Calculated properties

CoPt3Al2 (P4mm) by DFT (r2SCAN) (remark: doubtful: it includes the strain energy of another functional's geometry) => energy of formation -0.68 eV/atom